Computed values

Within PW91, the (11-20) surface of CuPt-ordered InAlP2 in R3m (6.0 Å film) is found to have an ionization potential of 5.37 eV.
trigonal Mg₃SSe₂(112̄0) in P3m1 (t_film = 6.2 Å) was studied in GGA-PBEsol, where its ionization potential equals 5.97 eV.
Within GGA-PBE, orthorhombic Na₂PtO₂(0 1 0) in Immm (t_film = 9.3 Å) is found to have a surface energy γ of 0.67 J m-2.
Within PET-MAD-S 1.6 (machine-learned potential), tetragonal In₅PAs₄ in I4̄m2 is found to have a compression modulus of 57 GPa.